First-principles data

amorphous In-Ga-Zn-O (In:Ga:Zn = 1:1:2), In atom (bonded to 5 O; 2.84 Å from the defect) at an O vacancy holding one H (charge +1; as H on metal; the missing O was bonded to 1 In and 2 Zn; nearest metals Zn at 1.8 Å, Zn at 1.9 Å, In at 2.8 Å, Zn at 2.8 Å and Zn at 3.3 Å) | LAK on r2SCAN geometries (remark: such values missed their lab check, which had only other elements; a learned potential made the glass) | quadrupole coupling C_Q of ¹¹⁵In: -453 MHz
the gas-phase dissociative electron attachment e⁻ + SiMe3(iPr) → SiMe2(iPr)⁻ + CH3 | ωB97M-V//ωB97X-D3(BJ) (remark: not checked against measurements) | thermochemical threshold energy at 0 K: 2.98 eV
diamond cubic Si in Fd-3m, tin-boron pair (Sn(Si)–B(Si)), charge -1, C3v symmetry, local vibrational mode: the highest of 2, 2-fold degenerate | r²SCAN | share of the mode's kinetic energy (on the defect's B): 0.80 | share of the mode's kinetic energy (on a Si 2.06 Å from the defect's B, the highest in share of 3 such): 0.07 | share of the mode's kinetic energy (on a Si 2.06 Å from the defect's B, the 2nd highest in share of 3 such): 0.07 | share of the mode's kinetic energy (on a Si 2.06 Å from the defect's B, the 3rd highest in share of 3 such): 0.06
Mo_5 on TiN(111) with the next N plane completely substituted by O, before reaction with the surface | PBEsol (remark: the same calculation in r2SCAN+rVV10 missed its lab check; an idealized termination) | energy of the heaped or upright form less the flat-lying form: -0.87 eV
m-ZrO2(001) on a-SiO2, O atom (bonded to 4 Zr at 2.15 to 2.36 Å; 5.4 Å into the monoclinic ZrO2 from the interface) in a stack | HSE06 ΔSCF (remark: atoms' shifts narrowly missed their lab check; one small model of the interface) | core-level O 1s binding-energy shift (relative to the mean line inside the monoclinic ZrO2): 0.27 eV
[In(NO3)3(H2O)3] in water, octahedral, singlet, ligand bound by 3 O; ligand, in any protonation state: nitrate | B3LYP-D4/C-PCM with 12 explicit outer waters (remark: a species may have a lower form) | mean bond length from In to the ligand's O: 2.233 Å | mean bond length from In to water: 2.179 Å | number of hydrogen bonds donated to the outer waters: 5 | number of hydrogen bonds accepted from the outer waters: 6
cyclo[C(C)CCHC(CC)CHCH] adsorbed on Ru(0001) precovered with 9.8 O per nm², 1.02 nm² surface supercell | rev-vdW-DF2 (remark: this method missed its lab check on clean surfaces; the layer rearranges into a higher form than its reference, and a lower one may exist) | formation energy (against CH4(g) and H2(g)): 13.53 eV | change in adsorption energy from the clean surface (positive if weaker): 3.57 eV
gaseous NiHF, name: fluorohydridonickel | CCSD(T)//ωB97X-D3(BJ) (remark: not checked against measurements; not a one-electron transition, so may not be a spectrum's first strong band) | vertical ionization energy: 11.73 eV
m-ZrO2, bismuth on the zirconium site (Bi(Zr)) | HSE06 (remark: this method missed its lab check) | highest stable charge: 1 e | lowest stable charge: -1 e
gaseous Ru(allyl)Br(CO), name: (allyl)bromo(carbonyl)ruthenium | ωB97M-V//ωB97X-D3(BJ) | Ru 4d share of the extra electron's orbital in the relaxed anion: 78 % | Br 4p share of the extra electron's orbital in the relaxed anion: 8 % | C 2p share of the extra electron's orbital in the relaxed anion: 7 % | root-mean-square radius of the extra electron's orbital in the relaxed anion: 1.5 Å
a free-standing (011) film of 8 cation layers cut from polar orthorhombic (Pca21) Hf0.5Zr0.5O2, polar axis c, Hf and Zr in alternate planes, with 1 NH3 taken up on each face per 37 Å² cell | one-shot HSE06 on r2SCAN+rVV10 orbitals and geometries (remark: this method missed its lab check; it may have no barrier to the lower form; sensitive to the arrangement of H; only metastable; the k-mesh can miss a band edge) | ionisation energy (from the bulk band edge, polarization's positive face): 6.29 eV | ionisation energy (from the bulk band edge, polarization's negative face): 8.37 eV
monolayer HfS2 on a polar monolayer of α-In2Se3-type Ga2S3, 1×1 on 1×1 cells, the polar layer strained to fit, the polar layer's dipole towards HfS2, which lies on its fourfold side | rev-vdW-DF2 (remark: not checked against measurements) | interlayer binding energy: 17.73 meV/Å² | interlayer spacing between the facing atomic planes: 3.010 Å | electrostatic potential step (vacuum above minus below): 1.368 V
acetylacetone (enol) adsorbed on bare wurtzite ZnO(10-10), coverage 0.75 per nm², reacted: split into C5H7O2 (on Zn) and H (on O), 1 O-H bond opened | RPBE-D3//r2SCAN+rVV10 (remark: other products may be lower) | reactive adsorption energy from the gas (negative if exothermic): -2.19 eV
gaseous ZnEt2(SMe2)⁺, doublet, cation of: (dimethyl sulfide)diethylzinc | ωB97X-D3(BJ) | zero-point energy: 5.602 eV
amorphous SiO2 with 4.1 OH/nm², reaction O-H* + acetone → O-(acetone·H)*, 1.45 nm² surface unit cell | r2SCAN+rVV10 (remark: one patch of a glass that a learned potential made; the slab has a lower form) | H-O distance at the transition state (a bond that the reaction forms): 1.07 Å | C-O distance at the transition state (a bond that the reaction forms): 2.08 Å | O-H distance at the transition state (a bond that the reaction breaks): 1.42 Å | lower bound on the transition state's imaginary frequency: 677 cm-1 | zero-point correction to the transition-state energy (relative to the separated reactants): -0.05 eV
gas-phase dissociation Ge(SiMe3)Cl3⁻ → Ge(SiMe3)Cl2⁻ + Cl | ωB97M-V//ωB97X-D3(BJ) (remark: not checked against measurements) | dissociation energy at 0 K: 2.47 eV
gaseous OBr2⁺, doublet, cation of: oxygen dibromide | ωB97X-D3(BJ) | zero-point energy: 0.088 eV
Li2CdPb in Fm-3m, r2SCAN structure | r²SCAN | mean Fermi velocity: 11.3 ×10⁵ m/s
amorphous In-Ga-Zn-O (In:Ga:Zn = 3:1:2), O atom (bonded to 2 In, 1 Ga and 1 Zn at 1.86 to 2.24 Å), pristine structure from quench run 1 | r2SCAN with semicore states (remark: such values missed their lab check; a learned potential made the glass) | quadrupole coupling C_Q of ¹⁷O: 1.48 MHz
chlorine interstitial (Cl_i) in amorphous Ga-Zn oxide with Ga:Zn = 1:2, at a site where it relaxes in charge state -1 to a chloride ion with Cl–Zn bond lengths of 2.41, 2.42 and 2.47 Å, Fermi level at the CBM, relative to ½Cl2 | r²SCAN (remark: a learned potential made the glass; not checked against measurements; one site in one model) | formation energy (charge -1): -1.83 eV
gaseous BHF, name: fluorohydridoboron | binary-encounter-Bethe (BEB) theory on Hartree-Fock orbitals with an ωB97M-V threshold (remark: not checked against measurements) | peak total electron-impact ionization cross section: 3.17 Å² | electron energy at the peak of the ionization cross section: 88 eV
oxidation of the In–N bond in the InN cluster model InCl2(H2O)-NH2 by H2O2 in aqueous solution, microsolvated by 3 additional H2O, c(etchant) = 1 mol/L, oxidation in multiple steps | ωB97M-V/SMD//B3LYP-D4 (remark: this method missed its lab check; probably too high, as this functional overestimates saddles with a long O-O bond; the metal has fewer neighbors than in many solids, so may react far more easily than its film; the metal may hold too few waters; ωB97M-V's barriers on metals are below measured ones) | gas-phase electronic part of the Gibbs energy barrier at 25 °C: 131.1 kJ/mol | continuum solvation part of the Gibbs energy barrier at 25 °C: 15.0 kJ/mol | zero-point part of the Gibbs energy barrier at 25 °C: -6.3 kJ/mol | thermal enthalpy part of the Gibbs energy barrier at 25 °C: -0.6 kJ/mol | entropic (-TΔS) part of the Gibbs energy barrier at 25 °C: 2.0 kJ/mol
an isolated pair of neutral Na and Os atoms, lowest electronic state found, relative to the separate atoms | scalar-relativistic MP2 (remark: not checked against measurements; lacks spin-orbit coupling, which matters here) | interaction energy (0.9 Å apart): 152.4 eV | interaction energy (1 Å apart): 98.54 eV | interaction energy (1.1 Å apart): 63.32 eV | interaction energy (1.2 Å apart): 40.88 eV | interaction energy (1.3 Å apart): 26.45 eV | interaction energy (1.4 Å apart): 17.18 eV
electron-impact ion-pair formation from gas-phase BI2 giving BI⁺ and I⁻ | PBE0-D3(BJ)//ωB97X-D3(BJ) (remark: not checked against measurements) | thermochemical threshold energy at 0 K: 8.55 eV
gaseous SnH2(NMe2), name: (dimethylamido)dihydridotin | PBE0-D3(BJ)//ωB97X-D3(BJ) (remark: not checked against measurements) | vertical ionization energy: 7.24 eV | adiabatic ionization energy: 6.67 eV | vertical electron affinity: 1.12 eV | adiabatic electron affinity: 1.77 eV | anion vertical detachment energy: 2.49 eV
Ta in Im-3m, under a constant hydrostatic pressure of 8 GPa, in tension along [100], other stresses relaxed, stress and strain counted from the hydrostatic state | r²SCAN | transverse strain (along [010], at 1% tensile strain): -0.4 % | transverse strain (along [010], at 2.5% tensile strain): -0.9 % | transverse strain (along [010], at 5% tensile strain): -1.7 % | transverse strain (along [010], at 7.5% tensile strain): -2.6 % | transverse strain (along [010], at 10% tensile strain): -3.4 % | transverse strain (along [010], at 12.5% tensile strain): -4.2 %
O vacancy with 2 added H atoms near the amorphous HfO2/amorphous InGaZn4O7 interface, depth in a-HfO2 = 5.4 Å, relative to interface 1 | HSE06 (remark: one site in one model; the defect moves or rebonds away from this site; a lower structure may be missing; the passivant doesn't stay bonded at the defect; not checked against measurements) | binding energy (positive if bound) relative to 2 free H atoms (Fermi level at the VBM of amorphous InGaZn4O7): 10.33 eV | binding energy (positive if bound) relative to 2 free H atoms (Fermi level at mid-gap of amorphous InGaZn4O7): 7.86 eV | binding energy (positive if bound) relative to 2 free H atoms (Fermi level at the CBM of amorphous InGaZn4O7): 5.38 eV
single Cu adatom at a close-packed Cu(100) step with Ni occupying half of the edge sites in alternation | transition-state theory on PBEsol with r2SCAN+rVV10's prefactor (remark: the same calculation in r2SCAN+rVV10 missed its lab check on barriers; the added element's arrangement is assumed) | rate per path of hopping along the step's foot (25 °C): 780000 s⁻¹ | rate per path of hopping along the step's foot (100 °C): 1.7e+07 s⁻¹ | rate per path of hopping along the step's foot (250 °C): 5.9e+08 s⁻¹ | rate per path of hopping along the step's foot (400 °C): 4.1e+09 s⁻¹
CoN in F-43m | r2SCAN+rVV10//rev-vdW-DF2 (remark: not checked against measurements; has imaginary modes) | energy of formation: 0.07 eV/atom
on Mo(110), the step Mo(cyclo-C(CH2CH2)CHCHCHCH)(a) → Mo(a) + cyclo-C(CH2CH2)CHCHCHCH(a) | r2SCAN+rVV10//rev-vdW-DF2 (remark: this method puts whole depositions too far uphill) | reaction energy (each species adsorbed separately): -0.10 eV
Ru atom inserted into amorphous Y2Si2O7, charge state 0, ground-state site in each structural model, averaged over models | r2SCAN+rVV10 on r2SCAN geometries (remark: not checked against measurements; a learned potential made the glass) | solution energy (against bulk Ru): 3.81 eV | solution energy (against a free Ru atom): -2.86 eV
amorphous In-Ga-Zn oxide (In:Ga:Zn = 2:1:1), Zn atom (bonded to 4 O at 1.89 to 2.05 Å), defect-free, quenched sample 7 | HSE06 on r2SCAN geometries (remark: such values missed their lab check; a learned potential made the glass) | quadrupole coupling C_Q of ⁶⁷Zn: 24.8 MHz